DFT results

compound & space group & case & method & remark & result \\
\hline
Nb$_{2}$W$_{2}$O$_{11}$ & R$\bar{3}$m & free-standing 2D crystal, 2-layer & DFT (LDA) & - & computed minimum direct energy gap 2.320 eV \\
VRh$_{3}$ & Pm$\bar{3}$m & - & MS-PBEl & - & electronic DOS in a window of about ±0.4 eV centered on the Fermi energy 0.618 states/eV per atom \\
Ge$_{10}$Si$_{5}$C & P1 & - & GFN1-xTB (tight binding) & - & electronic DOS in a window of about ±0.4 eV centered on the Fermi energy 0.098 states/eV per atom \\
HgB2C8N8 & P-3m1 & sheet, 1 layer & DFT (LDA) & - & ionization potential (IP) 9.62 eV \\
MgCu$_{4}$In & F$\bar{4}$3m & Al substituting for In (Al$_{\mathrm{In}}$), 1 out of 4 & DFT (LDA) & - & substitution energy E$_{sub}$ -0.11 eV \\
MoIrCo2 & P4/mmm & Rh substituting for Ir, 1 in 8 & DFT (PBEsol) & - & a 3.684 angstrom; c-axis lattice parameter 3.609 angstrom; average distance from the impurity site to the 12 nearest atoms 2.587 angstrom; per-atom volume change ΔV/V$_{0}$ -0.168 % \\
VW$_{2}$GeSi$_{5}$ & I4mm & (1 1 0) facet, slab thickness = 6.8 Å & DFT (LDA) & - & work function φ 4.40 eV \\
Sr$_{3}$Au$_{9}$Ag$_{2}$ & C2/m & Zn substituting for Au (Zn$_{\mathrm{Au}}$) (8-fold site), 1 out of 18 & WC & - & electronic DOS in a window of about ±0.4 eV centered on the Fermi energy 0.296 states/eV per atom \\
anti-K2NiF4-type K$_{4}$OBr$_{2}$ & - & - & DFT (r2SCAN) & - & computed minimum direct energy gap 1.407 eV \\
LiCaGaF$_{6}$ & P312 & neutral F vacancy (V$_{\mathrm{F}}$), supercell of 27 atoms & vdW-DF-cx & - & total spin moment per cell 1 μ_B; largest local magnetic moment (spin contribution) 0.497 μ_B \\
TiIrAu & C2/m & (1 0 0) facet, slab thickness = 13.1 Å & r²SCAN+SOC & - & work function φ 4.80 eV \\
Mn$_{2}$CrGeS$_{6}$ & R3 & neutral S vacancy (V$_{\mathrm{S}}$) (site 2 of 2), pure-element reservoirs, 30-atom supercell & hybrid DFT (HSE06) & doubtful: it includes the strain energy of another functional's geometry & defect formation enthalpy ΔH$_{f}$ 0.49 eV \\
SrFeN$_{2}$ & - & (110) thin film, ~9 Å thick, indexed on the ordered crystal's axes, outermost N replaced by As & SOGGA & - & computed energy gap 0.00 eV \\
SiN$_{2}$ & Pa$\bar{3}$ & vanadium substituting for Si, 1 out of 16 & MACE-MPA-0 (machine-learned potential) & - & substitution energy E$_{sub}$ 1.06 eV \\
TiTaW$_{2}$Co$_{12}$ & Amm2 & Zr substituting for W (Zr$_{\mathrm{W}}$) (site 1 of 2), 1 out of 4 & DFT (PBEsol) & - & substitution energy E$_{sub}$ -0.24 eV \\
Co4N & Pm-3m & Mg substituting for Co (12-fold site), 12.5% Mg & hybrid DFT (HSE06) & doubtful: the cells may be in different spin or electronic states, so their differences needn't come from the stated change & total spin moment per cell 11.19 μ_B; largest local magnetic moment (spin contribution) 2.095 μ_B \\
La$_{3}$ScO & R$\bar{3}$m & S substituting for O (S$_{\mathrm{O}}$), 1 out of 7 & hybrid DFT (HSE06) & - & electronic DOS in a window of about ±0.4 eV centered on the Fermi energy 0.811 states/eV per atom \\
YFe$_{2}$Ge$_{2}$ & I4/mmm & Al substituting for Fe (Al$_{\mathrm{Fe}}$), 1 out of 10 & DFT (PBEsol) & - & electronic DOS in a window of about ±0.4 eV centered on the Fermi energy 0.894 states/eV per atom; spin polarization ratio near the Fermi energy -33.43 %; total spin moment per cell 6.45 μ_B; largest local magnetic moment (spin contribution) 1.094 μ_B \\
BaMgS2 & Pnma & (100) surface, 3.6 Å film & DFT (PBEsol) & - & ionization potential (IP) 4.71 eV \\
CsCuF$_{3}$ & P4/mbm & (1 0 0) facet, slab thickness = 9.7 Å & r²SCAN+rVV10 & - & largest local magnetic moment (spin contribution) 0.774 μ_B \\
Ca4Ag2InGa & R-3m & (11-20) surface, 13.0 Å film & DFT (PBEsol) & - & specific surface energy 0.73 J/m² \\
Zr$_{3}$As$_{2}$ & - & (001) thin film, about 10 Å thick, with tantalum in place of the outermost zirconium & HSEsol & - & computed energy gap 0.00 eV \\
LiVSe$_{2}$ & R3m & Mg substituting for vanadium (Mg$_{\mathrm{V}}$), 1 out of 7 & hybrid DFT (HSE06) & - & computed largest E$_{g}$ near the Fermi energy 0.790 eV; computed energy gap between occupied and unoccupied states 0.000 eV; total spin moment per cell 11 μ_B; largest local magnetic moment (spin contribution) 1.978 μ_B \\
Cd3 Mg1 S1 Se1 Te4 Zn2 & No. 8 & - & DFT (PBEsol) & - & m$_{e}$* 0.09 m₀ \\